First-principles data

Formula, Space group, Case, Theory, Remark, Result
MoIr3, P63/mmc, -, WC, -, N(E) within ~0.4 eV of E_F 0.652 states/eV per atom
Lu3TaO7, C2221, "La substituting for Lu (7-fold site), 1 in 12", DD-RSH-CAM, -, calculated maximum gap around the Fermi energy 6.456 eV; calculated occupied-unoccupied gap 6.456 eV
In2Ga2S3Te, Pm, "Pb replacing In (PbIn) (6-fold site), 1 in every 8 substituted", AM05, doubtful: it includes the strain energy of another functional's geometry, ΔE_sub 0.91 eV
Co2C (110) surface, Pnnm, slab thickness = 12.2 Å, DFT (PBEsol), -, mean nearest-neighbour (NN) spacing 1.863 angstrom; height difference between the highest and lowest nuclei in the film 11.28 angstrom; shortest interatomic distance 1.823 angstrom
Zr5Sb3, P63/mcm, "neutral Sb-on-Zr antisite defect (SbZr) (8-fold site), cell size N_atoms = 48", DFT (PBEsol), -, N(E) within ~0.4 eV of E_F 0.826 states/eV per atom
rhombohedral CrCl3, -, "free-standing 2D crystal, 1L", rev-vdW-DF2+SOC, -, electron affinity (EA) 4.99 eV
β-Co (110) surface, -, slab thickness = 8.6 Å, DFT (PBEsol), -, mean nearest-neighbour (NN) spacing 2.356 angstrom; height difference between the highest and lowest nuclei in the film 7.115 angstrom; shortest interatomic distance 2.326 angstrom
CsRb3Pd2H8, P-4, -, mBEEF, -, mean atomic volume 22.9 Å^3/atom
Hf2TiC2, C2/m, "(010) surface, 9.2 Å film", HSE06 hybrid DFT, doubtful: it includes the strain energy of another functional's geometry, E_surf 1.79 J m⁻²
Zr3RuLiZn, I4/mmm, -, r2SCAN meta-GGA, -, calculated density 6.858 g cm⁻³; mean nearest-neighbour (NN) spacing 2.842 angstrom; cell parameter a 4.658 angstrom; cell length c 19.96 angstrom; average bond length from Zn to its 8 closest atoms 2.880 angstrom; average bond length from Li to its 8 closest atoms 2.880 angstrom
Pd7SnGe2, Fmmm, "Pt replacing Pd (PtPd) (11-fold site), 1 in every 21 substituted", PET-OMAD-S (machine-learned potential), -, ΔE_sub 0.11 eV
Ni5Sn7, I4mm, "In replacing Sn (InSn) (site 3 of 3), 1 in every 21 substituted", r2SCAN meta-GGA, -, "cell parameter a 8.319 angstrom; cell length c 6.280 angstrom; ⟨d_NN⟩ (dopant site, 5-fold coordination) 2.692 angstrom; atomic volume change ΔΩ/Ω_0 -0.287 %"